Q: What does DFT-HSE06 give for CuLa$_{2}$S$_{5}$Sc [No. 36]?
A: The calculated band-gap energy is 0.90 eV.

Q: What does r²SCAN+U give for NaYbNiWO6 [P21]?
A: The calculated band-gap energy is 0.83 eV.